Simulation summary

zinc-blende HgS, point defect Si(Hg), 1 in 27 by hybrid DFT (HSE06) (remark: doubtful: it includes the strain energy of another functional's geometry) -> substitution energy -0.06 eV
Al3AsSb2 [I-4m2] by DFT (r2SCAN) -> calculated band gap 1.33 eV
Sn2La2Sr [P4/mbm], (100) surface, 13.5 Å film by DFT (PBEsol) -> surface energy 1.07 J/m²
In7Pt3 [Im-3m], point defect Cu(In) (4-fold site), 1 in 28 by r2SCAN+SOC (remark: doubtful: it includes the strain energy of another functional's geometry) -> substitution energy 1.41 eV
RhNi4Al5 [P4/mmm], (110) surface, 4.1 Å film by hybrid DFT (HSE06) -> work function 4.76 eV
PtCa3Sr [Pm-3m], point defect Ag(Pt), 25% Ag by DFT (r2SCAN) -> density of states within about 0.4 eV of the Fermi level 0.717 states/eV per atom
Rh3MnTi4 [P4/mmm], (110) surface, 6.3 Å film by DFT (PBEsol) -> work function 4.42 eV
Mg3BN3 [P6_3/m], (0001) surface, 6.7 Å film by DFT (r2SCAN) -> electron affinity 2.58 eV